compound, space group, system, method, remark, result, experimental value
F₆PdTl₂ (101̄1) surface, "P3̄m1, no. 164", 10.4 Å thin film, HLE16, -, VBM depth below vacuum 9.4 eV, -
ZrS, P4/nmm, "Mg substituting for Zr, 1 in 16", HSE06 hybrid DFT, doubtful, substitutional energy 0.7 eV, -
Co₂Ni₄Zr (101) surface, "I4/mmm, no. 139", 3.7 Å thin film, PBEsol+DMFT, -, long-time d-shell moment in the paramagnet (maximum over sites) 1.181 Bohr magnetons; largest instantaneous d-shell magnetic moment 1.720 Bohr magnetons; quasiparticle mass renormalization 2.699, -
O₄VY, "I4₁/amd, no. 141", -, DD-r²SCANH, -, computed maximum bandgap in the neighbourhood of the Fermi energy 5.562 eV; computed energy gap between occupied and unoccupied states 5.562 eV, band gap 3.8 eV
NiRh₂Zn₃, "P3̄m1, no. 164", -, MACE-MPA-0 (machine-learned potential), -, incompressibility 158 GPa, -
CoPt₃, "Pmmm, no. 47", -, r2SCAN meta-GGA, -, N(E) within ~0.2 eV of EF 0.943 states/eV per atom; mean carrier speed at the Fermi energy 3.783 10⁵ m/s; spin polarization near EF -29.46 %; largest single-site spin moment (m_max) 2.251 Bohr magnetons, "CoPt3 (L1_2 ordered, Pm-3m): ordered moment 1.64 μB (for Co, bulk, chemically ordered, polarized neutron scattering)"
AsCs₂Tl (010) surface, "P2₁/m, no. 11", 9.9 Å thin film, HSE12s, -, electron affinity (EA) 1.6 eV, -
TiNb2C, P63/mmc, "(10-10) surface, 5.3 Å film", DFT (PBEsol), -, workfunction 3.8 eV, -
Zr6AlO, R-3, "(11-20) surface, 12.5 Å film", r²SCAN+SOC, -, N(E) within ~0.2 eV of EF 0.978 states/eV per atom, -
HfSi₈Ti₂V, "P1, no. 1", "neutral Vac_Si (next to 2 Hf, 2 Si and 4 Ti), periodic cell with 36 atoms", r2SCAN meta-GGA, -, N(E) within ~0.4 eV of EF 0.322 states/eV per atom, -
Mg₃S₄Se₂Zn₃, "Cm, no. 8", "Al_Zn (site 1 of 3), 16.7% Al-doped", r2SCAN meta-GGA, -, computed maximum bandgap in the neighbourhood of the Fermi energy 2.820 eV; computed energy gap between occupied and unoccupied states 0.000 eV, -
CrHfN₄VZr, "Pmm2, no. 25", -, HSE06 hybrid DFT, -, Poisson's ratio (Voigt–Reuss–Hill average) 0.208; polycrystalline P-wave velocity 7.469 km/s; polycrystalline shear wave velocity 4.533 km/s; Debye characteristic temperature from elastic data 678.8 K, -
Cu₂MoSe₄, "I4̄2m, no. 121", -, HSE06 hybrid DFT, -, computed Eg (direct) 1.813 eV; reciprocal of the direction-averaged inverse hole effective mass 0.656 m0, -
SrZnBiH, P3m1, "(11-20) surface, 13.5 Å film", r²SCAN+D4, -, surface energy per unit area 0.7 J/m², -
Cd₂SeTe (100) surface, "Pmn2₁, no. 31", 8.9 Å thin film, BLYP, -, computed band gap 1.3 eV, -
In3Al2NP4, Cm, "(010) surface, 3.9 Å film", DFT-LDA, -, VBM depth below vacuum 5.9 eV, -